Computed values

[binary-encounter-Bethe (BEB) theory on G0W0 levels//ωB97X-D3(BJ)] gaseous WBr5, name: tungsten pentabromide (remark: not checked against measurements): maximum total electron-impact ionization cross section = 26.9 Å², electron energy at which the ionization cross section peaks = 60 eV
[binary-encounter-Bethe (BEB) theory on Hartree-Fock orbitals with an ωB97M-V threshold] gaseous Cr(OAc)3, name: tris(acetato)chromium (remark: not checked against measurements): maximum total electron-impact ionization cross section = 22.3 Å², electron energy at which the ionization cross section peaks = 96 eV
[binary-encounter-Bethe (BEB) theory on G0W0 levels//ωB97X-D3(BJ)] gaseous V(OiPr), name: isopropoxovanadium (remark: not checked against measurements): maximum total electron-impact ionization cross section = 15.8 Å², electron energy at which the ionization cross section peaks = 75 eV
[binary-encounter-Bethe (BEB) theory on G0W0 levels//ωB97X-D3(BJ)] gaseous ZrOBr2, name: dibromooxozirconium (remark: not checked against measurements): maximum total electron-impact ionization cross section = 14.2 Å², electron energy at which the ionization cross section peaks = 68 eV
[binary-encounter-Bethe (BEB) theory on G0W0 levels//ωB97X-D3(BJ)] gaseous BF2(OH), name: difluoro(hydroxy)borane (remark: this method missed its lab check): maximum total electron-impact ionization cross section = 5.54 Å²
[binary-encounter-Bethe (BEB) theory on G0W0 levels//ωB97X-D3(BJ)] gaseous MnCp(CO)2(N2), name: dicarbonyl(cyclopentadienyl)(dinitrogen)manganese (remark: not checked against measurements): maximum total electron-impact ionization cross section = 24.9 Å², electron energy at which the ionization cross section peaks = 86 eV
[binary-encounter-Bethe (BEB) theory on G0W0 levels//ωB97X-D3(BJ)] gaseous BH2(OH), name: hydroxyborane (remark: this method missed its lab check): maximum total electron-impact ionization cross section = 4.47 Å²
[binary-encounter-Bethe (BEB) theory on G0W0 levels//ωB97X-D3(BJ)] gaseous InCl2(Me-amd), name: dichloro(N,N'-dimethylacetamidinato)indium (remark: this method missed its lab check): maximum total electron-impact ionization cross section = 25.9 Å²
[binary-encounter-Bethe (BEB) theory on Hartree-Fock orbitals with an ωB97M-V threshold] gaseous GaCl2(OtBu), name: (tert-butoxo)dichlorogallium (remark: this method missed its lab check): maximum total electron-impact ionization cross section = 20.1 Å²
[binary-encounter-Bethe (BEB) theory on Hartree-Fock orbitals with an ωB97M-V threshold] gaseous SeH, name: selenium monohydride (remark: this method missed its lab check): maximum total electron-impact ionization cross section = 4.71 Å²
[binary-encounter-Bethe (BEB) theory on Hartree-Fock orbitals with an ωB97M-V threshold] gaseous AlMeBr, name: bromo(methyl)aluminium (remark: this method missed its lab check): maximum total electron-impact ionization cross section = 10.5 Å²
[binary-encounter-Bethe (BEB) theory on Hartree-Fock orbitals with an ωB97M-V threshold] gaseous Cr(CO)4(CNMe), name: tetracarbonyl(methyl isocyanide)chromium (remark: not checked against measurements; its ionization threshold is unsure): maximum total electron-impact ionization cross section = 20.6 Å², electron energy at which the ionization cross section peaks = 92 eV